{"compound": "Cd₄S₅Te₃Zn₄", "space_group": "P3m1", "system": "neutral zinc vacancy defect (v_Zn) (next to 3 S and 1 Te), 48-atom supercell", "method": "HISS", "remark": "doubtful: a hybrid seldom loses a moment, so this one has probably kept a false state from its start", "calculated widest gap near the Fermi level [eV]": 1.344, "calculated gap between filled and empty levels [eV]": 0.000, "net spin moment of the cell [μB]": 0.000, "largest spin moment on one atom [μB]": 0.117}
{"compound": "perovskite GaO₃Y", "space_group": "Pnma", "system": "selenium incorporated on the oxygen sublattice (Se_O) (4-fold site), 1-in-24 replacement", "method": "r2SCAN", "calculated widest gap near the Fermi level [eV]": 3.645, "calculated gap between filled and empty levels [eV]": 3.645}
{"compound": "AgAs₂", "space_group": "P2₁/c", "system": "gold incorporated on the silver sublattice (Au_Ag), 1-in-8 replacement", "method": "PBEsol", "calculated widest gap near the Fermi level [eV]": 0.204, "calculated gap between filled and empty levels [eV]": 0.204}
{"compound": "TlHSnF6", "space_group": "P1", "system": "Sb substituting for Sn, 1 in 4", "method": "HSEsol", "calculated widest gap near the Fermi level [eV]": 2.178, "calculated gap between filled and empty levels [eV]": 1.888, "net spin moment of the cell [μB]": 1, "largest spin moment on one atom [μB]": 0.179}